DFT results

zinc-blende InAs [F-43m], interstitial Li, with the pure elements as reservoirs / r²SCAN+rVV10 with HSE06 band edges (remark: a lower state may be missing; not checked against measurements) / defect formation energy E^f for a mid-gap Fermi level -1.21 eV / favored charge state for the Fermi level at the gap center 1 e
boron carbide [Cm], F interstitial (F_i), chemical potentials referenced to the elemental phases / r²SCAN with HSE06 band edges (remark: a lower state may be missing; not checked against measurements) / defect formation energy E^f for a mid-gap Fermi level 0.27 eV / favored charge state for the Fermi level at the gap center 1 e
1T-hafnium disulfide [P-3m1], Cr substituting for Hf (Cr_Hf), chemical potentials referenced to the elemental phases / rev-vdW-DF2 with HSE06 band edges (remark: not checked against measurements) / defect formation energy E^f for a mid-gap Fermi level 3.09 eV / favored charge state for the Fermi level at the gap center -1 e
rutile (titanium dioxide), Pt substituting for Ti (Pt_Ti), chemical potentials referenced to the elemental phases / r²SCAN with HSE06 band edges (remark: not checked against measurements) / defect formation energy E^f for a mid-gap Fermi level 8.16 eV / favored charge state for the Fermi level at the gap center 0.00 e
molybdenite (molybdenum disulfide) [P6_3/mmc], Au substituting for Mo (Au_Mo), chemical potentials referenced to the elemental phases / HSE06 (remark: a hybrid suits this metal reservoir poorly; not checked against measurements) / defect formation energy E^f for a mid-gap Fermi level 7.37 eV / favored charge state for the Fermi level at the gap center -1 e / charge-state 0 formation energy (EF at the VB maximum) 7.39 eV / charge-state -1 formation energy (EF at the VB maximum) 8.10 eV
3C-SiC [F-43m], interstitial Li, with the pure elements as reservoirs / HSE06 (remark: a lower state may be missing; not checked against measurements) / defect formation energy E^f for a mid-gap Fermi level 0.72 eV / favored charge state for the Fermi level at the gap center 1 e / charge-state +1 formation energy (EF at the VB maximum) -0.40 eV
calcium fluoride [Fm-3m], N substituting for F (N_F), chemical potentials referenced to the elemental phases / HSE06 (remark: not checked against measurements) / defect formation energy E^f for a mid-gap Fermi level 8.88 eV / favored charge state for the Fermi level at the gap center 0.00 e / charge-state +4 formation energy (EF at the VB maximum) 1.07 eV / charge-state +3 formation energy (EF at the VB maximum) 1.30 eV / charge-state +2 formation energy (EF at the VB maximum) 3.03 eV / charge-state +1 formation energy (EF at the VB maximum) 5.43 eV
CuAu-ordered AlAs2Ga [P-4m2], Ge substituting for Al (Ge_Al), ordered alloy, chemical potentials referenced to the elemental phases / HSE06 (remark: not checked against measurements) / defect formation energy E^f for a mid-gap Fermi level 1.43 eV / favored charge state for the Fermi level at the gap center 1 e / charge-state +1 formation energy (EF at the VB maximum) 0.50 eV / charge-state 0 formation energy (EF at the VB maximum) 2.26 eV
zincblende GeSi, P substituting for Si (P_Si), chemical potentials referenced to the elemental phases / r²SCAN with HSE06 band edges (remark: not checked against measurements) / defect formation energy E^f for a mid-gap Fermi level 0.31 eV / favored charge state for the Fermi level at the gap center 1 e
ferroelectric LiTaO3 [R3c], interstitial B, with the pure elements as reservoirs / r²SCAN with HSE06 band edges (remark: a lower state may be missing; not checked against measurements) / defect formation energy E^f for a mid-gap Fermi level -2.65 eV / favored charge state for the Fermi level at the gap center 3 e
2H-molybdenum ditelluride [P6_3/mmc], Re substituting for Mo (Re_Mo), chemical potentials referenced to the elemental phases / r²SCAN+rVV10 with HSE06 band edges (remark: not checked against measurements) / defect formation energy E^f for a mid-gap Fermi level 1.17 eV / favored charge state for the Fermi level at the gap center 1 e
alpha-silicon nitride [P31c], B substituting for N (B_N), at the 2a Wyckoff position, CN = 3 (Si), d_avg = 1.73 Å, Δμi = 0 for all exchanged species, referenced to the pure elements / r²SCAN with HSE06 band edges (remark: not checked against measurements) / defect formation energy E^f for a mid-gap Fermi level 4.10 eV / favored charge state for the Fermi level at the gap center 0.00 e
hexagonal lanthanum oxide [P-3m1], Cu interstitial (Cu_i), chemical potentials referenced to the elemental phases / rev-vdW-DF2 with HSE06 band edges (remark: a lower state may be missing; not checked against measurements) / defect formation energy E^f for a mid-gap Fermi level 2.74 eV / favored charge state for the Fermi level at the gap center 1 e
monoclinic zirconia [P2_1/c], Li interstitial (Li_i), chemical potentials referenced to the elemental phases / rev-vdW-DF2 with HSE06 band edges (remark: a lower state may be missing; not checked against measurements) / defect formation energy E^f for a mid-gap Fermi level -1.17 eV / favored charge state for the Fermi level at the gap center 1 e
romarchite (tin monoxide), W substituting for Sn (W_Sn), chemical potentials referenced to the elemental phases / r²SCAN+rVV10 with HSE06 band edges (remark: an unsure finite-size correction; not checked against measurements) / defect formation energy E^f for a mid-gap Fermi level 2.42 eV / favored charge state for the Fermi level at the gap center 2 e
zinc telluride, C interstitial (C_i), under the most favourable growth conditions for the dopant, Δμ_C = 0 eV relative to the elemental phase / r²SCAN+rVV10 with HSE06 band edges (remark: a lower state may be missing; not checked against measurements) / defect formation energy E^f for a mid-gap Fermi level 5.33 eV
alpha-germanium telluride, I substituting for Te (I_Te), chemical potentials referenced to the elemental phases / HSE06 (remark: not checked against measurements) / defect formation energy E^f for a mid-gap Fermi level 0.59 eV / favored charge state for the Fermi level at the gap center 1 e / charge-state +1 formation energy (EF at the VB maximum) 0.22 eV
α-AlF3 [R-3c], interstitial Na, with the pure elements as reservoirs / HSE06 (remark: a lower state may be missing; not checked against measurements) / defect formation energy E^f for a mid-gap Fermi level -1.85 eV / favored charge state for the Fermi level at the gap center 1 e / charge-state +1 formation energy (EF at the VB maximum) -7.12 eV
PZT 50/50 [R3m], C substituting for Pb (C_Pb), at the 3a Wyckoff position, CN = 9 (O), d_avg = 2.77 Å, Δμi = 0 for all exchanged species, referenced to the pure elements / r²SCAN with HSE06 band edges (remark: not checked against measurements) / defect formation energy E^f for a mid-gap Fermi level 1.99 eV / favored charge state for the Fermi level at the gap center 2 e
trigonal tellurium, N interstitial (N_i), chemical potentials referenced to the elemental phases / HSE06 (remark: an unsure finite-size correction; a lower state may be missing; not checked against measurements) / defect formation energy E^f for a mid-gap Fermi level 3.27 eV / favored charge state for the Fermi level at the gap center -1 e / charge-state 0 formation energy (EF at the VB maximum) 3.36 eV / charge-state -1 formation energy (EF at the VB maximum) 3.63 eV
indium gallium zinc oxide [R3m], Bi substituting for Zn (Bi_Zn), chemical potentials referenced to the elemental phases / rev-vdW-DF2 with HSE06 band edges (remark: not checked against measurements) / defect formation energy E^f for a mid-gap Fermi level 1.03 eV / favored charge state for the Fermi level at the gap center 1 e
HfZrO4 [Cmmm], interstitial Ti, with the pure elements as reservoirs / r²SCAN with HSE06 band edges (remark: a lower state may be missing; an unsure finite-size correction; not checked against measurements) / defect formation energy E^f for a mid-gap Fermi level -2.51 eV / favored charge state for the Fermi level at the gap center 4 e
h-BN [P63/mmc], P on N's site, with the pure elements as reservoirs / rev-vdW-DF2 with HSE06 band edges (remark: not converged with the cell's size; not checked against measurements) / defect formation energy E^f for a mid-gap Fermi level 5.33 eV / favored charge state for the Fermi level at the gap center 0.00 e
rutile tin dioxide, Pd interstitial (Pd_i), chemical potentials referenced to the elemental phases / r²SCAN with HSE06 band edges (remark: a lower state may be missing; not checked against measurements) / defect formation energy E^f for a mid-gap Fermi level 2.48 eV / favored charge state for the Fermi level at the gap center 2 e
gallium nitride, Nb substituting for Ga (Nb_Ga), chemical potentials referenced to the elemental phases / rev-vdW-DF2 with HSE06 band edges (remark: not checked against measurements) / defect formation energy E^f for a mid-gap Fermi level -0.18 eV / favored charge state for the Fermi level at the gap center 2 e
GeSi3 [P-4m2], Hf substituting for Si (Hf_Si), chemically ordered alloy, 2g lattice site, coordination shell of 2 Si and 2 Ge with mean radius 2.38 Å, atoms exchanged with the pure elemental phases / r²SCAN with HSE06 band edges (remark: not checked against measurements) / defect formation energy E^f for a mid-gap Fermi level 2.14 eV / favored charge state for the Fermi level at the gap center 0.00 e
rhombohedral yttrium oxyfluoride [R-3m], Hf substituting for Y (Hf_Y), chemical potentials referenced to the elemental phases / r²SCAN with HSE06 band edges (remark: not checked against measurements) / defect formation energy E^f for a mid-gap Fermi level 0.54 eV / favored charge state for the Fermi level at the gap center 1 e
cubic aluminum phosphide, Si substituting for Al (Si_Al), chemical potentials referenced to the elemental phases / rev-vdW-DF2 with HSE06 band edges (remark: not checked against measurements) / defect formation energy E^f for a mid-gap Fermi level 0.96 eV / favored charge state for the Fermi level at the gap center 1 e
wurtzite beryllium oxide [P6_3mc], Ni interstitial (Ni_i), chemical potentials referenced to the elemental phases / r²SCAN with HSE06 band edges (remark: a lower state may be missing; not checked against measurements) / defect formation energy E^f for a mid-gap Fermi level 8.53 eV / favored charge state for the Fermi level at the gap center 1 e
Cu2O [Pn-3m], In on Cu's site, with the pure elements as reservoirs / r²SCAN with HSE06 band edges (remark: not converged with the cell's size; not checked against measurements) / defect formation energy E^f for a mid-gap Fermi level 0.27 eV / favored charge state for the Fermi level at the gap center 0.00 e
gallium phosphide, Ta substituting for Ga (Ta_Ga), best-case growth conditions for incorporation, μ_Ta = -1.85 eV and μ_Ga = -0.85 eV with the elemental standard states as zero / r²SCAN with HSE06 band edges (remark: not checked against measurements) / defect formation energy E^f for a mid-gap Fermi level 2.94 eV
B-tantalum pentoxide [C2/c], S substituting for O (S_O), occupying the 4e lattice site, which has 2 tantalum nearest neighbours at 1.91 Å on average, with atoms exchanged with the pure elemental phases / HSE06 (remark: not checked against measurements) / defect formation energy E^f for a mid-gap Fermi level 4.05 eV / favored charge state for the Fermi level at the gap center 0.00 e / charge-state 0 formation energy (EF at the VB maximum) 4.05 eV / charge-state -1 formation energy (EF at the VB maximum) 8.65 eV